Simulation summary

## BeCu (space group Pm-3m), (2 1 1) surface plane, 16.4 Å slab model cleaved across an interlayer gap of 1.09 Å, relaxed with (1×1) periodicity, each face ending in Cu and Be, Cu atom 2.07 Å deeper than the atom nearest the vacuum
r2SCAN results
z − z_bulk (z along the outward surface normal): -0.05 angstrom
lateral displacement relative to the bulk-terminated position: 0.07 angstrom
Bader charge: -1.44 e
minimum Cu-Be distance: 2.182 angstrom

## Co (cobalt) (space group P63/mmc), step running along the [-12-10] direction on the (10-10) facet, (30-31) vicinal slab, no reconstruction, step height 1 layer, terrace width 11.9 Å, short first interlayer spacing on the terrace, lowest-energy step-edge termination (PBEsol), minimum coordination number 8 at Co, mean for Co sites of coordination number 10 within 2.92 Å
PBEsol results
outward displacement from the bulk position normal to the vicinal surface: 0.03 angstrom
average bond length change relative to bulk: -0.2 %
ε_d − E_F (occupied states only): -2.10 eV
magnetic moment on the atom: 1.65 μB

## TiN (titanium nitride) (space group Fm-3m), close-packed B-type step (triangular microfacet) on the Ti-terminated (111) surface, unreconstructed single-layer step, vicinal (332) surface, terrace width 13.8 Å, second most stable edge termination in PBEsol at mid-range chemical potentials, lowest-coordinated atom Ti (CN 2), deficit of 0.33 N atoms per period relative to bulk and terraces, averaged over Ti atoms with CN 3 (cutoff 2.53 Å)
PBEsol results
outward displacement from the bulk position normal to the vicinal surface: -0.07 angstrom
average bond length change relative to bulk: -3.3 %
ε_d − E_F (occupied states only): -2.41 eV